Computed values

| compound | symmetry | system | method | remark | result |
|---|---|---|---|---|---|
| C2 Nb4 P1 Sn1(11-20) surface | P-6m2 | 4.9 Å thick layer | DFT (r2SCAN) | - | DOS within ~0.2 eV of E<sub>F</sub> 0.557 states/eV per atom |
| In3 Ni5 Sn2(0 1 0) surface | Cmcm | 12.7 Å thick layer | DFT (r2SCAN) | doubtful | DOS within ~0.2 eV of E<sub>F</sub> 0.498 states/eV per atom |
| 2H-NbTe<sub>2</sub> | - | sheet, 3 monolayers | HISS | - | DOS within ~0.2 eV of E<sub>F</sub> 0.776 states/eV per atom |
| Ti2Nb2CN3 | C2/m | (010) surface, 4.6 Å film | DFT-PBEsol | - | DOS within ~0.2 eV of E<sub>F</sub> 0.571 states/eV per atom |
| Ir2 Mg2 Sr1 | - | (100) film, thickness t ≈ 11 Å (ordered-cell indices), Ru substitution at the outermost Ir sites | DFT (r2SCAN) | - | DOS within ~0.2 eV of E<sub>F</sub> 0.482 states/eV per atom; spin polarization near the Fermi level -23.73 %; maximum atom-resolved spin moment 1.294 μ_B |
| CaRuAsF | P4/nmm | - | rev-vdW-DF2 | - | DOS within ~0.2 eV of E<sub>F</sub> 0.242 states/eV per atom |
| Co1 Mn1 Ru1 V1 | F-43m | - | DFT (LDA) | - | DOS within ~0.2 eV of E<sub>F</sub> 0.697 states/eV per atom; Fermi-surface average of v<sub>F</sub> 2.535 10⁵ m/s; spin polarization near the Fermi level 40.35 %; maximum atom-resolved spin moment 3.151 μ_B |
| ordered InP<sub>0.5</sub>As<sub>0.5</sub>(11-20) surface | P-6m2 | 9.7 Å thick layer | r2SCAN+rVV10 | doubtful | DOS within ~0.2 eV of E<sub>F</sub> 0.351 states/eV per atom |
| La1 Pb1(0 0 1) surface | I4<sub>1</sub>/amd | 22.1 Å thick layer | r2SCAN+SOC | - | DOS within ~0.2 eV of E<sub>F</sub> 0.538 states/eV per atom |
| Ba5CaMg4 | P4/mmm | (110) surface, 12.2 Å film | hybrid DFT (HSE06) | - | DOS within ~0.2 eV of E<sub>F</sub> 0.915 states/eV per atom |
| La2 Sr1(10-11) surface | P-3m1 | 18.6 Å thick layer | vdW-DF-C09 | - | DOS within ~0.2 eV of E<sub>F</sub> 1.489 states/eV per atom |
| Th2Pd2In | P4/mbm | (100) surface, 15.6 Å film | HSE03 | - | DOS within ~0.2 eV of E<sub>F</sub> 0.713 states/eV per atom |
| MnS2 | R-3m | sheet, 2 layers | rVV10 | - | DOS within ~0.2 eV of E<sub>F</sub> 0.274 states/eV per atom; spin polarization near the Fermi level -28.09 %; maximum atom-resolved spin moment 2.853 μ_B; MAE (positive for easy axis) -0.011 meV per atom; magnetocrystalline anisotropy energy per unit film area (positive for an easy axis) -0.104 mJ/m²; orbital magnetic moment of the most magnetic element 0.001 μ_B |
| Au2 Cu1 Sn3(11-20) surface | P6<sub>3</sub>22 | 7.4 Å thick layer | HISS | doubtful | DOS within ~0.2 eV of E<sub>F</sub> 0.480 states/eV per atom |
| Ni6 Sc2 Si1 | - | (100) film, thickness t ≈ 8 Å (ordered-cell indices), Co substitution at the outermost Ni sites | vdW-DF-cx | - | DOS within ~0.2 eV of E<sub>F</sub> 1.058 states/eV per atom; spin polarization near the Fermi level -43.07 %; maximum atom-resolved spin moment 0.844 μ_B |
| Fe2 Ni5 Pt2(1 0 0) surface | C2/m | 12.0 Å thick layer | r2SCAN+rVV10 | - | DOS within ~0.2 eV of E<sub>F</sub> 0.799 states/eV per atom; spin polarization near the Fermi level -63.41 %; maximum atom-resolved spin moment 3.116 μ_B |